Within ωB97X-D3(BJ), gaseous TiI4⁻ (doublet, anion of: titanium tetraiodide) is found to have a centre-to-ligand Ti–I distance of 2.604 Å, a smallest angle between two Ti–I bonds at the same Ti atom of 107 deg and a largest I–Ti–I bond angle of 111 deg.

Within ωB97X-D3(BJ), gaseous TiI⁺ (triplet, cation of: titanium monoiodide) is found to have a titanium–iodine distance of 2.472 Å.

Within ωB97X-D3(BJ), an intermediate in the gas-phase ligand-exchange reaction TiI₄ + AlH(CH₃)₂ → TiHI₃ + Al(CH₃)₂I (singlet, with both the old and the new bonds) is found to have an interatomic distance R(Ti-I) for the bond cleaved during the reaction of 2.68 Å, a Mayer bond order (MBO) of the Ti–I bond cleaved during the reaction of 0.87, an interatomic distance R(Al-H) for the bond cleaved during the reaction of 1.68 Å, a Mayer bond order (MBO) of the Al–H bond cleaved during the reaction of 0.40, a titanium–hydrogen distance for the bond that the reaction forms of 1.80 Å and a Mayer bond order of the new Ti–H bond made by the reaction of 0.51.

Within ωB97X-D3(BJ), the pre-reactive complex in the gas-phase reaction of TiI₄ with HN(CH₃)₂ forming Ti(N(CH₃)₂)I3 and HI (singlet) is found to have an interatomic distance R(Ti-I) for the bond cleaved during the reaction of 2.55 Å, a Mayer bond order (MBO) of the Ti–I bond cleaved during the reaction of 1.21, an interatomic distance R(H-N) for the bond cleaved during the reaction of 1.02 Å, a Mayer bond order (MBO) of the H–N bond cleaved during the reaction of 0.94, a titanium–nitrogen distance for the bond that the reaction forms of 2.32 Å and a Mayer bond order of the new Ti–N bond made by the reaction of 0.41.

the gas-phase ligand exchange TiI4 + AlH(CH3)2 → TiHI3 + Al(CH3)2I was studied in ωB97X-D3(BJ), where its first reactant's reacting Ti–I bond length equals 2.49 Å, its BO_Mayer(Ti–I) of the reacting bond in reactant 1 equals 1.33, its Ti Hirshfeld charge (first reactant) equals 0.17 e, its second reactant's reacting Al–H bond length equals 1.59 Å, its Al–H Mayer bond order in the second reactant (reacting bond) equals 0.94 and its Al Hirshfeld charge (reactant 2) equals 0.55 e.